Na2HCl in R-3m, +1% equibiaxial strain in (10-10), other strain components zero
functional: PET-OMat-S+D3(BJ) (machine-learned potential)
remark: without LO-TO splitting
ω_max(Γ): 676 cm^-1

antifluorite Rb2S in Fm-3m
functional: PBE
remark: without LO-TO splitting
ω_max(Γ): 138 cm^-1

B2AsSb in P-4m2, +2% biaxial strain in the (001) plane, other dimensions held
functional: PBE
remark: without LO-TO splitting
ω_max(Γ): 628 cm^-1

W2CsS6 in Fd-3m
functional: PET-MAD-S 1.6 (machine-learned potential)
remark: without LO-TO splitting
ω_max(Γ): 483 cm^-1

BC2N in P2221, -1% axial strain in the [001] direction
functional: PBEsol
remark: without LO-TO splitting
ω_max(Γ): 1250 cm^-1

B2 AlRu in Pm-3m, biaxial ε∥ = +2%, (111) plane
functional: PBEsol
remark: without LO-TO splitting
ω_max(Γ): 334 cm^-1

B1 HfN
functional: AM05
remark: without LO-TO splitting
ω_max(Γ): 502 cm^-1

fluorite-type In2Pt, biaxial ε∥ = +2%, (001) plane
functional: PBEsol
remark: without LO-TO splitting
ω_max(Γ): 146 cm^-1

Zn3NCl3 in Pm-3m
functional: PET-OMat-S (machine-learned potential)
remark: without LO-TO splitting
ω_max(Γ): 287 cm^-1

hexagonal close-packed Ru, at 4 gigapascals
functional: GFN1-xTB (tight binding)
remark: without LO-TO splitting
ω_max(Γ): 217 cm^-1

antifluorite Na2Te
functional: PBE
remark: without LO-TO splitting
ω_max(Γ): 151 cm^-1

Mo3W2Ta in Pm
functional: PET-MAD-S 1.6 (machine-learned potential)
remark: without LO-TO splitting
ω_max(Γ): 215 cm^-1

1T-PtSe2 in P-3m1, -2.4% axial strain in the [1-100] direction
functional: PBE+D3(BJ)
remark: without LO-TO splitting
ω_max(Γ): 220 cm^-1

Ag2ZnSnS4 in I-42m, +5.4% shear strain between [110] and [001]
functional: SevenNet-l3i5+D3(BJ) (machine-learned potential)
remark: without LO-TO splitting
ω_max(Γ): 324 cm^-1

NbTaCN in P4/mmm
functional: PET-MAD-S 1.6 (machine-learned potential)
remark: without LO-TO splitting
ω_max(Γ): 520 cm^-1

Nd2FeO4 in I4/mmm
functional: CHGNet 0.3.0 (machine-learned potential)
remark: without LO-TO splitting
ω_max(Γ): 686 cm^-1